## monoclinic AuCaSi2 [P21/m]
r2SCAN results
elastic constant (C46): -1.9 GPa

## tetragonal CaP4Si2Sr [I-4]
r2SCAN results
remark: elastically unstable
elastic constant (C16): -11.3 GPa

## tetragonal Pt2RhSb [P4/mmm]
r2SCAN results
elastic constant (C11): 282 GPa
elastic constant (C12): 191 GPa
elastic constant (C13): 180 GPa
elastic constant (C33): 276 GPa
elastic constant (C44): 53.5 GPa
elastic constant (C66): 73.8 GPa

## LaAlIrO6 [P-31c]
r2SCAN results
elastic constant (C11): 263 GPa
elastic constant (C12): 128 GPa
elastic constant (C13): 104 GPa
elastic constant (C33): 194 GPa
elastic constant (C44): 57.0 GPa
elastic constant (C15): 25.3 GPa